Within harmonic transition-state theory on optB88-vdW//rev-vdW-DF2, the reaction Ni(iPr-dad)* → Ni* + iPr-dad* on Ni/Si-terminated NiSi(111) (iPr-dad: 1,4-diisopropyl-1,4-diazabutadiene) (remark: the same calculation in rev-vdW-DF2 missed its lab check on barriers; the saddle has no imaginary mode on a rigid slab) is found to have a log₁₀ of the forward rate constant k<sub>f</sub> (s⁻¹) at 200 °C of 2.5, a log₁₀ of the forward rate constant k<sub>f</sub> (s⁻¹) at 300 °C of 4.2 and a log₁₀ of the forward rate constant k<sub>f</sub> (s⁻¹) at 400 °C of 5.4. the reaction Al(CH<sub>3</sub>)<sub>3</sub>* → Al(CH<sub>3</sub>)<sub>2</sub>* + CH<sub>3</sub>* on the Al/Ir termination of IrAl(110) precovered by F at 9.8 per nm² (1.02 nm² cell) was studied in harmonic transition-state theory on rev-vdW-DF2 (remark: this method missed its lab check on clean surfaces' barriers; the surface itself rearranges; the layer rearranges into a higher form than its reference, and a lower one may exist; an adsorbed state may be short-lived; it may split as it lands; the layer has a lower arrangement that the search missed; the search may have missed a lower arrangement of the layer; may include a further rebuilding of the surface; an earlier saddle may be higher), where its log₁₀ of the forward rate constant k<sub>f</sub> (s⁻¹) at 200 °C equals 11.5, its log₁₀ of the forward rate constant k<sub>f</sub> (s⁻¹) at 300 °C equals 11.7 and its log₁₀ of the forward rate constant k<sub>f</sub> (s⁻¹) at 400 °C equals 11.9. the elementary step N<sub>2</sub>H<sub>4</sub>* → 2NH<sub>2</sub>* on the Pt(111) surface was studied in harmonic transition-state theory on optB88-vdW//rev-vdW-DF2 (remark: the same calculation in rev-vdW-DF2 missed its lab check on barriers; only an estimate, as no saddle converged), where its log₁₀ of the forward rate constant k<sub>f</sub> (s⁻¹) at 200 °C equals 6.9, its log₁₀ of the forward rate constant k<sub>f</sub> (s⁻¹) at 300 °C equals 7.8, its log₁₀ of the forward rate constant k<sub>f</sub> (s⁻¹) at 400 °C equals 8.5, its log10 of the site-normalized backward rate constant in s⁻¹ at unit coverages, 300 °C equals 3.1 and its log10 of the reaction probability per gas-surface collision at 300 °C equals 0.0. Within harmonic transition-state theory on rev-vdW-DF2, the reaction SiCl* → Cl* + Si* on Si-terminated tetragonal WSi2(112) precovered with 14.5 Si per nm² (1.24 nm² cell) (remark: this method missed its lab check on clean surfaces' barriers; the surface itself rearranges; the layer rearranges into a lower form than its reference; the search may have missed a lower arrangement of the layer) is found to have a log₁₀ of the forward rate constant k<sub>f</sub> (s⁻¹) at 200 °C of 3.0, a log₁₀ of the forward rate constant k<sub>f</sub> (s⁻¹) at 300 °C of 4.6 and a log₁₀ of the forward rate constant k<sub>f</sub> (s⁻¹) at 400 °C of 5.8. Within harmonic transition-state theory on r²SCAN+rVV10//rev-vdW-DF2, the reaction Ir(cod)(Cp)* → Ir(cod)* + (Cp)* on Ir(211) (cod: 1,5-cyclooctadiene) (remark: the same calculation in rev-vdW-DF2 missed its lab check on barriers; an adsorbate's ring lies on the surface, and has nearly left its metal; the path may rise further; only an estimate, as no saddle converged) is found to have a log₁₀ of the forward rate constant k<sub>f</sub> (s⁻¹) at 200 °C of -2.6, a log₁₀ of the forward rate constant k<sub>f</sub> (s⁻¹) at 300 °C of 0.0 and a log₁₀ of the forward rate constant k<sub>f</sub> (s⁻¹) at 400 °C of 1.9. the reaction HfH(Cp)* → Hf(Cp)* + H* on Hf/N-terminated HfN(100) was studied in harmonic transition-state theory on RPBE//rev-vdW-DF2, where its log₁₀ of the forward rate constant k<sub>f</sub> (s⁻¹) at 200 °C equals 4.3, its log₁₀ of the forward rate constant k<sub>f</sub> (s⁻¹) at 300 °C equals 5.9, its log₁₀ of the forward rate constant k<sub>f</sub> (s⁻¹) at 400 °C equals 7.1 and its log10 of the site-normalized backward rate constant in s⁻¹ at unit coverages, 300 °C equals 8.9. the dissociation of adsorbed SiH<sub>4</sub> into adsorbed SiH<sub>3</sub> and adsorbed H on the Si-terminated (011) surface of PtSi (b < a < c setting) precovered with 5.7 F per nm² (1.58 nm² cell) was studied in harmonic transition-state theory on optB88-vdW//rev-vdW-DF2 (remark: the same calculation in rev-vdW-DF2 missed its lab check on clean surfaces' barriers; the surface itself rearranges; the layer rearranges into a lower form than its reference; it may split as it lands; the layer has a lower arrangement that the search missed; counts from the reactant's rearranged layer), where its log₁₀ of the forward rate constant k<sub>f</sub> (s⁻¹) at 200 °C equals 5.1, its log₁₀ of the forward rate constant k<sub>f</sub> (s⁻¹) at 300 °C equals 6.1 and its log₁₀ of the forward rate constant k<sub>f</sub> (s⁻¹) at 400 °C equals 6.9. Within harmonic transition-state theory on r²SCAN+rVV10//rev-vdW-DF2, SiH<sub>2</sub>Cl<sub>2</sub>* → SiH<sub>2</sub>Cl* + Cl* over Si-terminated NbSi<sub>2</sub>(10-12) in the presence of 7.8 CH<sub>3</sub> per nm² (1.53 nm² cell) (remark: the same calculation in rev-vdW-DF2 missed its lab check on clean surfaces' barriers; the surface itself rearranges; it may split as it lands; the layer rearranges into a higher form than its reference, and a lower one may exist; may include a further rebuilding of the surface) is found to have a log₁₀ of the forward rate constant k<sub>f</sub> (s⁻¹) at 200 °C of 0.7, a log₁₀ of the forward rate constant k<sub>f</sub> (s⁻¹) at 300 °C of 2.4 and a log₁₀ of the forward rate constant k<sub>f</sub> (s⁻¹) at 400 °C of 3.6. the bond scission step AlH(CH<sub>3</sub>)<sub>2</sub>* → Al(CH<sub>3</sub>)<sub>2</sub>* + H* on the Al/Sc-terminated (111) facet of Al<sub>3</sub>Sc at an initial coverage of 8.6 Br* per nm² (1.16 nm² cell) was studied in harmonic transition-state theory on RPBE//rev-vdW-DF2 (remark: the saddle has no imaginary mode on a rigid slab; the reactant is unbound in this method, so this means little), where its log₁₀ of the forward rate constant k<sub>f</sub> (s⁻¹) at 200 °C equals 13.0, its log₁₀ of the forward rate constant k<sub>f</sub> (s⁻¹) at 300 °C equals 13.1 and its log₁₀ of the forward rate constant k<sub>f</sub> (s⁻¹) at 400 °C equals 13.1. Within harmonic transition-state theory on rev-vdW-DF2, the reaction Rh(C2H4)2(acac)* → Rh(C2H4)2* + acac* on Rh(211) precovered with 7.9 O per nm² (1.78 nm² cell, acac: acetylacetonate) (remark: this method missed its lab check on clean surfaces' barriers; the surface itself rearranges; the barrier may be too high, as the path starts above the reactants' lowest state; the saddle has no imaginary mode on a rigid slab; the layer rearranges into a higher form than its reference, and a lower one may exist; DFT didn't follow the whole path; may be too fast, as any rise to the separated fragments isn't counted) is found to have a log₁₀ of the forward rate constant k<sub>f</sub> (s⁻¹) at 200 °C of -2.5, a log₁₀ of the forward rate constant k<sub>f</sub> (s⁻¹) at 300 °C of 0.2 and a log₁₀ of the forward rate constant k<sub>f</sub> (s⁻¹) at 400 °C of 2.1. Within harmonic transition-state theory on r²SCAN+rVV10//rev-vdW-DF2, the reaction Ru(C2H5)Cp(CO)2* + O* → Ru(CH3CH)Cp(CO)2* + OH* on Ru(10-11) (remark: the same calculation in rev-vdW-DF2 missed its lab check on barriers; the barrier may be far too high, as the path may not begin at the reactant's lowest pose) is found to have a log10 of the forward rate coefficient in s⁻¹ per surface site at 200 °C, for unit coverages of the reactants of -4.8, a log10 of the forward rate coefficient in s⁻¹ per surface site at 300 °C, for unit coverages of the reactants of -1.7 and a log10 of the forward rate coefficient in s⁻¹ per surface site at 400 °C, for unit coverages of the reactants of 0.5. Within harmonic transition-state theory on rev-vdW-DF2, the decomposition of Si<sub>3</sub>H<sub>8</sub>* to SiH<sub>3</sub>SiH<sub>2</sub>SiH<sub>2</sub>* + H* over silicon-terminated Mo<sub>3</sub>Si(110) with preadsorbed chlorine (8.9 atoms/nm²) (1.35 nm² cell) (remark: this method missed its lab check on clean surfaces' barriers; the barrier may be too high, as the path starts above the reactants' lowest state; the saddle has no imaginary mode on a rigid slab; the layer rearranges into a higher form than its reference, and a lower one may exist; the barrier may be too low, as DFT didn't follow the whole path) is found to have a log₁₀ of the forward rate constant k<sub>f</sub> (s⁻¹) at 200 °C of -5.4, a log₁₀ of the forward rate constant k<sub>f</sub> (s⁻¹) at 300 °C of -2.6, a log₁₀ of the forward rate constant k<sub>f</sub> (s⁻¹) at 400 °C of -0.6 and a log10 of the reactive sticking probability at 300 °C, assuming no blocking by the layer of -16.0.